Calculated properties

When C$_4$H$_{14}$F$_5$InN$_2$ (Ibam) is calculated with r²SCAN+rVV10 shifted to the HSE06 gap, the refractive index at long wavelengths is 1.51, the electronic permittivity is 2.27, the refractive index at 589 nm is 1.52, the birefringence at long wavelengths is 0.005, the birefringence at 589 nm is 0.005 and the Abbe number is 81.
When Cr$_2$NaK$_3$Cl$_9$ (P$\bar{3}$m1) is calculated with r²SCAN+U+rVV10 shifted to the HSE06 gap, the refractive index at long wavelengths is 2.58, the electronic permittivity is 6.65, the refractive index at 589 nm is 1.48, the birefringence at long wavelengths is 1.476, the birefringence at 589 nm is 1.163 and the onset of direct absorption at 1 per μm is 0.53 eV.
When C14H12CuN6O2S2 (P-1) is calculated with r²SCAN+rVV10 shifted to the HSE06 gap, the refractive index at long wavelengths is 1.78, the electronic permittivity is 3.18, the refractive index at 589 nm is 1.83, the birefringence at long wavelengths is 0.455, the birefringence at 589 nm is 0.483 and the Abbe number is 24.
When Cu5MnF12 (C2/m) is calculated with r²SCAN+U shifted to the HSE06 gap, the refractive index at long wavelengths is 1.77, the electronic permittivity is 3.13, the refractive index at 589 nm is 1.99, the birefringence at long wavelengths is 0.120, the birefringence at 589 nm is 0.129 and the onset of direct absorption at 1 per μm is 2.37 eV.
When IrBiBr$_6$ (C2) is calculated with r²SCAN+rVV10 shifted to the HSE06 gap, the refractive index at long wavelengths is 2.26, the electronic permittivity is 5.11, the refractive index at 589 nm is 2.39, the birefringence at long wavelengths is 0.097, the birefringence at 589 nm is 0.117 and the Abbe number is 12.
We ran r²SCAN+rVV10 shifted to the HSE06 gap on C$_{30}$H$_{28}$S$_2$ (P$\bar{1}$) and found that its refractive index at long wavelengths is 1.89, its electronic permittivity is 3.56, its refractive index at 589 nm is 1.97, its birefringence at long wavelengths is 0.555, its birefringence at 589 nm is 0.682 and its Abbe number is 12.
We ran r²SCAN+rVV10 shifted to the HSE06 gap on Li3BiO(OH)4·2H2O (P-1) and found that its refractive index at long wavelengths is 1.75, its electronic permittivity is 3.05, its refractive index at 589 nm is 1.78, its birefringence at long wavelengths is 0.050, its birefringence at 589 nm is 0.056 and its Abbe number is 38.
When C$_{12}$H$_8$Cl$_2$N$_4$Ni (Fdd2) is calculated with r²SCAN+rVV10 shifted to the HSE06 gap, the refractive index at long wavelengths is 1.82, the electronic permittivity is 3.31, the refractive index at 589 nm is 1.86, the birefringence at long wavelengths is 0.337, the birefringence at 589 nm is 0.376 and the Abbe number is 24.
We ran r²SCAN+rVV10 shifted to the HSE06 gap on C4H11Br2N (Pnma) and found that its refractive index at long wavelengths is 1.68, its electronic permittivity is 2.82, its refractive index at 589 nm is 1.71, its birefringence at long wavelengths is 0.139, its birefringence at 589 nm is 0.158 and its Abbe number is 37.
When Fr2RbAgF6 (Fm-3m) is calculated with r²SCAN shifted to the HSE06 gap, the refractive index at long wavelengths is 1.65, the electronic permittivity is 2.73, the refractive index at 589 nm is 1.70, the Abbe number is 13, the onset of direct absorption at 1 per μm is 3.10 eV and the theoretical onset above band gap is 0.00 eV.
When Fe$_2$La$_2$RaO$_7$ (I4/mmm) is calculated with r²SCAN+U shifted to the HSE06 gap, the refractive index at long wavelengths is 2.18, the electronic permittivity is 4.77, the refractive index at 589 nm is 2.26, the birefringence at long wavelengths is 0.037, the birefringence at 589 nm is 0.039 and the Abbe number is 21.
We ran r²SCAN+rVV10 shifted to the HSE06 gap on C$_6$H$_{12}$O$_4$·H$_2$O (C2) and found that its refractive index at long wavelengths is 1.56, its electronic permittivity is 2.44, its refractive index at 589 nm is 1.57, its birefringence at long wavelengths is 0.023, its birefringence at 589 nm is 0.024 and its Abbe number is 79.
When MnNaGeF$_5$ (C2/c) is calculated with r²SCAN+U shifted to the HSE06 gap, the refractive index at long wavelengths is 1.55, the electronic permittivity is 2.39, the refractive index at 589 nm is 1.57, the birefringence at long wavelengths is 0.037, the birefringence at 589 nm is 0.045 and the Abbe number is 31.
When VCrMg$_{30}$O$_{32}$ (P4/mmm) is calculated with r²SCAN+U shifted to the HSE06 gap, the refractive index at long wavelengths is 1.70, the electronic permittivity is 2.89, the refractive index at 589 nm is 1.72, the birefringence at long wavelengths is 0.005, the birefringence at 589 nm is 0.006 and the Abbe number is 64.
When SiOF$_2$ (Pnna) is calculated with r²SCAN+rVV10 shifted to the HSE06 gap, the refractive index at long wavelengths is 1.34, the electronic permittivity is 1.80, the refractive index at 589 nm is 1.35, the birefringence at long wavelengths is 0.010, the birefringence at 589 nm is 0.010 and the Abbe number is 110.
We ran r²SCAN shifted to the HSE06 gap on Cu2ZrTeSeS (C2/m) and found that its refractive index at long wavelengths is 3.43, its electronic permittivity is 11.8, its refractive index at 589 nm is 3.64, its birefringence at long wavelengths is 0.536, its birefringence at 589 nm is 0.919 and its onset of direct absorption at 1 per μm is 0.86 eV.
When NH4PbCl3 (R3) is calculated with r²SCAN shifted to the HSE06 gap + spin-orbit coupling, the refractive index at long wavelengths is 1.88, the electronic permittivity is 3.54, the refractive index at 589 nm is 1.99, the birefringence at long wavelengths is 0.061, the birefringence at 589 nm is 0.086 and the onset of direct absorption at 1 per μm is 2.62 eV.
We ran r²SCAN shifted to the HSE06 gap on antifluorite Na2S (Fm-3m) and found that its refractive index at long wavelengths is 1.82, its electronic permittivity is 3.30, its refractive index at 589 nm is 1.89, its Abbe number is 16, its onset of direct absorption at 1 per μm is 3.54 eV and its theoretical onset above band gap is 0.01 eV.
When BiCa$_3$P (Pnma) is calculated with r²SCAN+rVV10 shifted to the HSE06 gap, the refractive index at long wavelengths is 3.00, the electronic permittivity is 8.97, the refractive index at 589 nm is 3.99, the birefringence at long wavelengths is 0.075, the birefringence at 589 nm is 0.158 and the onset of direct absorption at 1 per μm is 1.58 eV.
We ran r²SCAN+rVV10 shifted to the HSE06 gap on AgNaRbSb (P2$_1$/m) and found that its refractive index at long wavelengths is 2.86, its electronic permittivity is 8.19, its refractive index at 589 nm is 3.49, its birefringence at long wavelengths is 0.587, its birefringence at 589 nm is 1.034 and its onset of direct absorption at 1 per μm is 1.56 eV.
When AgSrF$_4$ (I4/mcm) is calculated with r²SCAN shifted to the HSE06 gap, the refractive index at long wavelengths is 1.60, the electronic permittivity is 2.57, the refractive index at 589 nm is 1.64, the birefringence at long wavelengths is 0.076, the birefringence at 589 nm is 0.101 and the Abbe number is 17.
We ran r²SCAN+U shifted to the HSE06 gap on HfGeMoO6 (P42nm) and found that its refractive index at long wavelengths is 2.23, its electronic permittivity is 4.97, its refractive index at 589 nm is 2.19, its birefringence at long wavelengths is 0.107, its birefringence at 589 nm is 0.106 and its onset of direct absorption at 1 per μm is 1.91 eV.
When NiAl2TeO6 (C2/c) is calculated with r²SCAN+U shifted to the HSE06 gap, the refractive index at long wavelengths is 1.97, the electronic permittivity is 3.89, the refractive index at 589 nm is 2.02, the birefringence at long wavelengths is 0.086, the birefringence at 589 nm is 0.095 and the Abbe number is 29.
We ran r²SCAN shifted to the HSE06 gap on Ca2NpTcN5 (Cmc21) and found that its refractive index at long wavelengths is 3.54, its electronic permittivity is 12.5, its refractive index at 589 nm is 2.88, its birefringence at long wavelengths is 0.945, its birefringence at 589 nm is 0.164 and its onset of direct absorption at 1 per μm is 1.09 eV.
When Rb6Si10O23 (Amm2) is calculated with r²SCAN shifted to the HSE06 gap, the refractive index at long wavelengths is 1.53, the electronic permittivity is 2.33, the refractive index at 589 nm is 1.54, the birefringence at long wavelengths is 0.011, the birefringence at 589 nm is 0.011 and the Abbe number is 75.
We ran r²SCAN shifted to the HSE06 gap on MgCa$_2$RaSi$_2$O$_8$ (P$\bar{3}$) and found that its refractive index at long wavelengths is 1.75, its electronic permittivity is 3.07, its refractive index at 589 nm is 1.77, its birefringence at long wavelengths is 0.026, its birefringence at 589 nm is 0.027 and its Abbe number is 62.
When C$_{10}$H$_{13}$NO$_6$ (P1) is calculated with r²SCAN+rVV10 shifted to the HSE06 gap, the refractive index at long wavelengths is 1.67, the electronic permittivity is 2.80, the refractive index at 589 nm is 1.70, the birefringence at long wavelengths is 0.177, the birefringence at 589 nm is 0.196 and the Abbe number is 35.
We ran r²SCAN shifted to the HSE06 gap on Al$_3$BC$_3$ (P6$_3$cm) and found that its refractive index at long wavelengths is 2.44, its electronic permittivity is 5.97, its refractive index at 589 nm is 2.55, its birefringence at long wavelengths is 0.475, its birefringence at 589 nm is 0.564 and its Abbe number is 18.
When NaSrCuF6 (P312) is calculated with r²SCAN shifted to the HSE06 gap, the refractive index at long wavelengths is 1.50, the electronic permittivity is 2.25, the refractive index at 589 nm is 1.52, the birefringence at long wavelengths is 0.003, the birefringence at 589 nm is 0.003 and the Abbe number is 28.
When SnP$_2$O$_7$ (tin(IV) pyrophosphate) (P$\bar{1}$) is calculated with r²SCAN shifted to the HSE06 gap, the refractive index at long wavelengths is 1.59, the electronic permittivity is 2.52, the refractive index at 589 nm is 1.60, the birefringence at long wavelengths is 0.013, the birefringence at 589 nm is 0.014 and the Abbe number is 72.
When S (Fddd) is calculated with r²SCAN+rVV10 shifted to the HSE06 gap, the refractive index at long wavelengths is 2.02, the electronic permittivity is 4.09, the refractive index at 589 nm is 2.13, the birefringence at long wavelengths is 0.345, the birefringence at 589 nm is 0.460 and the onset of direct absorption at 1 per μm is 3.05 eV. In the lab, S (orthorhombic, Fddd) shows a refractive index of 2.04 (at 589 nm). In the lab, S (α, orthorhombic, Fddd) shows a size of the birefringence of 0.287 (single crystal, at 589 nm).
We ran r²SCAN+rVV10 shifted to the HSE06 gap on Lu$_5$KSe$_8$ (C2/m) and found that its refractive index at long wavelengths is 2.45, its electronic permittivity is 6.00, its refractive index at 589 nm is 2.62, its birefringence at long wavelengths is 0.094, its birefringence at 589 nm is 0.136 and its onset of direct absorption at 1 per μm is 2.76 eV.